{"formula": "NiPdGeSi", "sg": "Pm", "case": "superlattice period 2 + 2", "xc": "WC", "energy of formation [eV per atom]": -0.44}
{"formula": "TiGaAl2Sb2As2", "sg": "P-4m2", "case": "superlattice period 2 + 2", "xc": "r2SCAN", "largest spin moment on one atom [μB]": 0.810}
{"formula": "LaYGe4", "sg": "P6/mmm", "case": "superlattice period 1 + 1", "xc": "optB88-vdW", "density of states within about 0.4 eV of the Fermi level [states/eV per atom]": 0.502}
{"formula": "CoNiGeSi", "sg": "Pm", "case": "superlattice period 2 + 2", "xc": "LDA", "density of states within about 0.4 eV of the Fermi level [states/eV per atom]": 0.460}
{"formula": "vacancy-ordered double perovskite Cs2SnBr6", "sg": "Fm-3m", "xc": "r2SCAN", "volume [Å³ per atom]": 36.8}
{"formula": "MoNiCuIr", "sg": "Pmmm", "xc": "PBEsol", "density of states within about 0.4 eV of the Fermi level [states/eV per atom]": 1.063}
{"formula": "InTe", "case": "2D sheet, bilayer, parallel stacking, Te over Te", "xc": "r2SCAN+D3(BJ)", "calculated smallest direct gap [eV]": 1.658}
{"formula": "FeCoPtNi", "sg": "Pmmm", "xc": "PET-OMat-S (machine-learned potential)", "bulk modulus [GPa]": 178}
{"formula": "Pt2S2SeTe", "sg": "Pm", "xc": "LAK", "density of states within about 0.4 eV of the Fermi level [states/eV per atom]": 0.162}
{"formula": "InS", "case": "sheet, two layers, turned 180°, S over a hollow", "xc": "LDA", "ionization potential [eV]": 6.22}
{"formula": "MnCrN2F2", "sg": "Cmmm", "case": "superlattice period 1 + 1", "xc": "HSE06", "calculated band gap [eV]": 0.00}
{"formula": "Pd2SnGe", "sg": "Pmn21", "xc": "WC", "density of states within about 0.4 eV of the Fermi level [states/eV per atom]": 0.279}
{"formula": "GeSb2Se4", "case": "2D sheet", "xc": "PET-OMat-S (machine-learned potential)", "remark": "doubtful: it includes the strain energy of another functional's geometry", "energy of formation [eV per atom]": -0.23}
{"formula": "TaWSiGe", "sg": "Pmm2", "case": "superlattice period 1 + 1", "xc": "PBE", "energy of formation [eV per atom]": -0.06}
{"formula": "SnGeSeS", "sg": "Pm", "xc": "rVV10", "energy of formation [eV per atom]": -0.43}
{"formula": "HfZr3C4", "sg": "Cmmm", "xc": "PBEsol", "volume [Å³ per atom]": 12.6}
{"formula": "TiWCo4Al2", "sg": "P4/mmm", "case": "superlattice period 1 + 1", "xc": "PET-OMat-S (machine-learned potential)", "shear modulus (Hill average) [GPa]": 86.39, "Young's modulus (Hill average) [GPa]": 224.5, "elastic constant C11 [GPa]": 320.8, "elastic constant C12 [GPa]": 115.6, "elastic constant C13 [GPa]": 141.6, "elastic constant C33 [GPa]": 244.9}
{"formula": "BeSiCS", "case": "2D sheet, 180°-twisted bilayer, S-on-S stacking", "xc": "PBE+D3(BJ)", "density of states within about 0.2 eV of the Fermi level [states/eV per atom]": 0.084, "binding energy of the two layers [J/m²]": 0.384}
{"formula": "WSSe", "case": "sheet, two layers, parallel, S over W", "xc": "HSE06", "calculated band gap [eV]": 1.63}
{"formula": "ZrNbTi2Ge4", "sg": "P2/m", "case": "superlattice period 2 + 2", "xc": "PBE", "calculated band gap [eV]": 0.00}
{"formula": "PtPdGe2", "sg": "Pmc21", "xc": "SCAN", "calculated band gap [eV]": 0.00}
{"formula": "AlBNAs", "sg": "P3m1", "xc": "PBE", "mean electron mass [electron masses]": 0.26}
{"formula": "Nb2CN", "sg": "P-6m2", "case": "superlattice period 1 + 1", "xc": "WC", "volume [Å³ per atom]": 10.9}
{"formula": "InSe", "case": "2D sheet, bilayer, 0° twist, Se at the hollow site", "xc": "PBE+D3", "electron affinity [eV]": 4.66}